{"formula": "a 5-atom Mo cluster on bare TiC(100)", "case": "lowest heaped or upright form", "xc": "r²SCAN+rVV10", "minimum Mo–Mo distance within the cluster [Å]": 2.49, "d_min to surface C [Å]": 1.99, "net atomic charge summed over the cluster, Bader method [e]": 1.02, "net spin magnetisation of the cluster by Hirshfeld partitioning [μ_B]": 0.0, "energy to detach the cluster from the support with its shape held frozen (positive if bound) [eV]": 12.05}
{"formula": "a 2-atom Mo cluster on monolayer 1T-SnS2", "case": "lowest flat-lying form", "xc": "r²SCAN+rVV10", "remark": "the flat form isn't level", "minimum Mo–Mo distance within the cluster [Å]": 2.24, "d_min to surface S [Å]": 2.32, "net atomic charge summed over the cluster, Bader method [e]": 1.57, "net spin magnetisation of the cluster by Hirshfeld partitioning [μ_B]": 1.3, "energy to detach the cluster from the support with its shape held frozen (positive if bound) [eV]": 4.21}
{"formula": "2-atom Mo cluster on the bare InP(110) surface", "case": "best structure found, including reacted configurations", "xc": "r²SCAN+rVV10", "remark": "an atom lies within the surface; it reacts with the surface, and a lower structure may well be missing", "minimum Mo–Mo distance within the cluster [Å]": 2.24, "d_min to surface P [Å]": 2.43, "net atomic charge summed over the cluster, Bader method [e]": 1.10, "net spin magnetisation of the cluster by Hirshfeld partitioning [μ_B]": 0.0, "energy to detach the cluster from the support with its shape held frozen (positive if bound) [eV]": 5.65}
{"formula": "4-atom Mo cluster on a θ-TaN(0001) slab whose next N plane is replaced entirely by NH", "case": "most stable structure that is 3D or stands on the surface", "xc": "DFT (PBEsol)", "remark": "an idealized termination", "minimum Mo–Mo distance within the cluster [Å]": 2.35, "d_min to surface N [Å]": 2.04, "net atomic charge summed over the cluster, Bader method [e]": 2.04, "net spin magnetisation of the cluster by Hirshfeld partitioning [μ_B]": 0.0, "energy to detach the cluster from the support with its shape held frozen (positive if bound) [eV]": 7.78}